Computed values

amorphous phase of In-Ga-Zn-O with 5:1:3 cation stoichiometry, In atom (with a share of the trapped electrons; neighbours O at 2.18, 2.19, 2.28, 2.31 and 2.52 Å; nearest metal In at 2.91 Å; 1.89 Å from the defect) at an O vacancy holding one H (charge -1; as H on metal; the missing O was bonded to 2 In, 1 Ga and 1 Zn; nearest metals In at 1.8 Å, In at 1.9 Å, In at 2.7 Å, In at 3.3 Å and Ga at 3.6 Å) by r²SCAN (remark: such values missed their lab check, which had only other elements; a learned potential made the glass; it may ionize in a larger cell; metals trap two of the electrons, and in HSE06 such forms are almost never as stable as charge +1; the sign means little, as η is near 1) -> ¹¹⁵In quadrupole coupling C_Q (eQV_zz/h) -232 MHz, EFG asymmetry parameter η 0.95
amorphous phase of In-Ga-Zn-O with 10:1:1 cation stoichiometry, In atom (bonded to 5 O at 2.08 to 2.21 Å), no defects, quench #4 by LAK on r2SCAN geometries (remark: such values missed their lab check, which had only other elements; a learned potential made the glass; the sign means little, as η is near 1) -> ¹¹⁵In quadrupole coupling C_Q (eQV_zz/h) -222 MHz
amorphous phase of In-Ga-Zn-O with 2:1:3 cation stoichiometry, In atom (bonded to 5 O at 2.03 to 2.19 Å), no defects, quench #2 by LAK on r2SCAN geometries (remark: such values missed their lab check, which had only other elements; a learned potential made the glass) -> ¹¹⁵In quadrupole coupling C_Q (eQV_zz/h) -326 MHz
amorphous phase of In-Ga-Zn-O with 5:1:6 cation stoichiometry, In atom (bonded to 6 O; 3.76 Å from the defect) at an O vacancy holding one H (charge +1; as H on metal; the missing O was bonded to 1 In, 1 Ga and 1 Zn; nearest metals Ga at 1.8 Å, Zn at 2.0 Å, In at 2.5 Å, Zn at 3.3 Å and In at 3.8 Å) by LAK on r2SCAN geometries (remark: such values missed their lab check, which had only other elements; a learned potential made the glass; the sign means little, as η is near 1) -> ¹¹⁵In quadrupole coupling C_Q (eQV_zz/h) 180 MHz
amorphous indium gallium oxide with an atomic In:Ga ratio of 1:5, In atom (bonded to 6 O; 2.57 Å from the defect) at interstitial H (charge -1; as a hydroxyl; nearest metals Ga at 2.5 Å, In at 2.6 Å, Ga at 2.7 Å, Ga at 3.0 Å and Ga at 3.1 Å) by HSE06 on r2SCAN geometries (remark: such values missed their lab check, which had only other elements; a learned potential made the glass; metals trap two of the electrons, and in HSE06 such forms are almost never as stable as charge +1) -> ¹¹⁵In quadrupole coupling C_Q (eQV_zz/h) 57 MHz
amorphous In2O3, In atom (bonded to 5 O; 3.55 Å from the defect) at interstitial H (charge -1; as a hydroxyl; nearest metals In at 2.6 Å, In at 2.7 Å, In at 2.8 Å, In at 2.9 Å and In at 2.9 Å) by LAK on r2SCAN geometries (remark: such values missed their lab check, which had only other elements; a learned potential made the glass; it may ionize in a larger cell; metals trap two of the electrons, and in HSE06 such forms are almost never as stable as charge +1; includes a lasting rearrangement of the glass) -> ¹¹⁵In quadrupole coupling C_Q (eQV_zz/h) 271 MHz
amorphous In-Ga-Zn oxide (In:Ga:Zn = 4:2:3), In atom (bonded to 4 O; to 5 O without the defect; 3.84 Å from the defect) at an O vacancy holding one H (charge +1; as H on metal; the missing O was bonded to 1 In, 1 Ga and 2 Zn; nearest metals Ga at 1.7 Å, Zn at 2.1 Å, In at 2.5 Å, Zn at 2.8 Å and Zn at 3.5 Å) by r²SCAN (remark: such values missed their lab check, which had only other elements; a learned potential made the glass) -> ¹¹⁵In quadrupole coupling C_Q (eQV_zz/h) 268 MHz, EFG asymmetry parameter η 0.70
amorphous indium zinc oxide with an atomic In:Zn ratio of 1:1, In atom (bonded to 5 O at 2.08 to 2.21 Å), no defects, quench #1 by r²SCAN (remark: such values missed their lab check, which had only other elements; a learned potential made the glass) -> ¹¹⁵In quadrupole coupling C_Q (eQV_zz/h) 341 MHz, EFG asymmetry parameter η 0.27
amorphous indium gallium oxide with an atomic In:Ga ratio of 1:1, In atom (neighbours O at 2.12, 2.12, 2.14 and 2.27 Å; H at 1.78 and 2.34 Å; nearest metal Ga at 3.07 Å; 1.78 Å from the defect) at an O vacancy holding two H (charge 0; as two H on metals; the missing O was bonded to 2 In and 1 Ga; nearest metals Ga at 1.9 Å, In at 2.1 Å, In at 2.2 Å, Ga at 3.6 Å and In at 3.7 Å) by r²SCAN (remark: such values missed their lab check, which had only other elements; a learned potential made the glass) -> ¹¹⁵In quadrupole coupling C_Q (eQV_zz/h) -337 MHz, EFG asymmetry parameter η 0.63
amorphous In-Ga oxide (In:Ga = 2:1), In atom (bonded to 6 O; 3.80 Å from the defect) at interstitial H (charge +1; as a hydroxyl; nearest metals In at 2.4 Å, In at 2.6 Å, In at 2.7 Å, In at 2.7 Å and Ga at 2.9 Å) by r²SCAN (remark: such values missed their lab check, which had only other elements; a learned potential made the glass) -> ¹¹⁵In quadrupole coupling C_Q (eQV_zz/h) 207 MHz, EFG asymmetry parameter η 0.25
amorphous phase of In-Ga-Zn-O with 2:1:1 cation stoichiometry, In atom (bonded to 6 O; 2.67 Å from the defect) at interstitial H (charge +1; as a hydroxyl; nearest metals Ga at 2.3 Å, Zn at 2.5 Å, In at 2.7 Å, Ga at 2.7 Å and Zn at 2.8 Å) by r²SCAN (remark: such values missed their lab check, which had only other elements; a learned potential made the glass) -> ¹¹⁵In quadrupole coupling C_Q (eQV_zz/h) -163 MHz, EFG asymmetry parameter η 0.74
amorphous phase of In-Ga-Zn-O with 4:1:1 cation stoichiometry, In atom (bonded to 5 O and 1 H; to 6 O without the defect; 2.13 Å from the defect) at an O vacancy holding two H (charge 0; as two H on metals; the missing O was bonded to 2 In, 1 Ga and 1 Zn; nearest metals Ga at 2.0 Å, In at 2.4 Å, Zn at 2.4 Å, In at 2.5 Å and In at 3.2 Å) by LAK on r2SCAN geometries (remark: such values missed their lab check, which had only other elements; a learned potential made the glass) -> ¹¹⁵In quadrupole coupling C_Q (eQV_zz/h) 237 MHz
amorphous phase of In-Ga-Zn-O with 3:1:1 cation stoichiometry, In atom (bonded to 5 O at 2.02 to 2.55 Å), no defects, quench #1 by r²SCAN (remark: such values missed their lab check, which had only other elements; a learned potential made the glass; the sign means little, as η is near 1) -> ¹¹⁵In quadrupole coupling C_Q (eQV_zz/h) -322 MHz, EFG asymmetry parameter η 0.97
amorphous phase of In-Ga-Zn-O with 3:1:2 cation stoichiometry, In atom (bonded to 6 O; 3.92 Å from the defect) at an O vacancy (charge 0; the missing O was bonded to 2 In, 1 Ga and 1 Zn; nearest metals In at 1.5 Å, In at 1.7 Å, Ga at 2.3 Å, Zn at 2.9 Å and Ga at 3.4 Å) by r²SCAN (remark: such values missed their lab check, which had only other elements; a learned potential made the glass; includes a lasting rearrangement of the glass) -> ¹¹⁵In quadrupole coupling C_Q (eQV_zz/h) 246 MHz, EFG asymmetry parameter η 0.14
amorphous InGaZnO4 of low density (5.53 g/cm³), In atom (bonded to 5 O at 2.01 to 2.28 Å), defect-free, quenched sample 4 by r²SCAN (remark: such values missed their lab check, which had only other elements; a learned potential made the glass) -> ¹¹⁵In quadrupole coupling C_Q (eQV_zz/h) 314 MHz, EFG asymmetry parameter η 0.64
amorphous phase of In-Ga-Zn-O with 2:2:1 cation stoichiometry, In atom (bonded to 6 O; 2.67 Å from the defect) at interstitial H (charge -1; as a hydroxyl; nearest metals Ga at 2.6 Å, In at 2.6 Å, Ga at 2.6 Å, In at 2.7 Å and Ga at 3.1 Å) by r²SCAN (remark: such values missed their lab check, which had only other elements; a learned potential made the glass; it may ionize in a larger cell; metals trap two of the electrons, and in HSE06 such forms are almost never as stable as charge +1) -> ¹¹⁵In quadrupole coupling C_Q (eQV_zz/h) -152 MHz, EFG asymmetry parameter η 0.87
amorphous indium zinc oxide with an atomic In:Zn ratio of 5:1, In atom (bonded to 5 O at 2.07 to 2.27 Å) (the higher in coupling of 2 such), no defects, quench #2 by LAK on r2SCAN geometries (remark: such values missed their lab check, which had only other elements; a learned potential made the glass) -> ¹¹⁵In quadrupole coupling C_Q (eQV_zz/h) 274 MHz
amorphous indium gallium oxide with an atomic In:Ga ratio of 1:2, In atom (bonded to 6 O; 3.87 Å from the defect) at interstitial H (charge -1; as H on metal; nearest metals In at 1.8 Å, Ga at 1.9 Å, Ga at 3.2 Å, In at 3.3 Å and Ga at 3.7 Å) by r²SCAN (remark: such values missed their lab check, which had only other elements; a learned potential made the glass; usually not the lowest form at this charge) -> ¹¹⁵In quadrupole coupling C_Q (eQV_zz/h) 165 MHz, EFG asymmetry parameter η 0.77
amorphous In-Ga-Zn oxide (In:Ga:Zn = 1:2:1), In atom (bonded to 6 O; 3.80 Å from the defect) at an O vacancy (charge +2; the missing O was bonded to 1 In, 2 Ga and 1 Zn; nearest metals Ga at 2.4 Å, Zn at 2.5 Å, In at 2.5 Å, Ga at 2.8 Å and Ga at 3.6 Å) by r²SCAN (remark: such values missed their lab check, which had only other elements; a learned potential made the glass) -> ¹¹⁵In quadrupole coupling C_Q (eQV_zz/h) -86 MHz, EFG asymmetry parameter η 0.27
amorphous indium zinc oxide with an atomic In:Zn ratio of 2:1, In atom (bonded to 5 O at 2.01 to 2.31 Å), no defects, quench #1 by LAK on r2SCAN geometries (remark: such values missed their lab check, which had only other elements; a learned potential made the glass) -> ¹¹⁵In quadrupole coupling C_Q (eQV_zz/h) -250 MHz
amorphous phase of In-Ga-Zn-O with 1:4:1 cation stoichiometry, In atom (bonded to 5 O; 4.00 Å from the defect) at an O vacancy (charge 0; the missing O was bonded to 3 Ga; nearest metals Ga at 1.4 Å, Ga at 1.6 Å, Ga at 2.1 Å, Ga at 2.8 Å and Ga at 3.4 Å) by r²SCAN (remark: such values missed their lab check, which had only other elements; a learned potential made the glass) -> ¹¹⁵In quadrupole coupling C_Q (eQV_zz/h) -276 MHz, EFG asymmetry parameter η 0.70
amorphous indium gallium oxide with an atomic In:Ga ratio of 3:1, In atom (neighbours O at 2.03, 2.11, 2.15 and 2.27 Å; H at 1.83 Å; nearest metal Ga at 3.04 Å; 1.83 Å from the defect) at interstitial H (charge -1; as H on metal; nearest metals In at 1.8 Å, In at 2.0 Å, Ga at 2.4 Å, In at 2.9 Å and In at 3.5 Å) by LAK on r2SCAN geometries (remark: such values missed their lab check, which had only other elements; a learned potential made the glass; usually not the lowest form at this charge; includes a lasting rearrangement of the glass; the sign means little, as η is near 1) -> ¹¹⁵In quadrupole coupling C_Q (eQV_zz/h) -287 MHz, EFG asymmetry parameter η 0.89
amorphous phase of In-Ga-Zn-O with 1:3:2 cation stoichiometry, In atom (bonded to 5 O; 3.65 Å from the defect) at interstitial H (charge +1; as a hydroxyl; nearest metals Zn at 2.2 Å, Zn at 2.4 Å, Ga at 2.4 Å, Zn at 2.5 Å and Zn at 2.5 Å) by r²SCAN (remark: such values missed their lab check, which had only other elements; a learned potential made the glass) -> ¹¹⁵In quadrupole coupling C_Q (eQV_zz/h) -163 MHz, EFG asymmetry parameter η 0.46
amorphous phase of In-Ga-Zn-O with 1:1:2 cation stoichiometry, In atom (bonded to 6 O at 2.07 to 2.41 Å), no defects, quench #3 by LAK on r2SCAN geometries (remark: such values missed their lab check, which had only other elements; a learned potential made the glass) -> ¹¹⁵In quadrupole coupling C_Q (eQV_zz/h) 297 MHz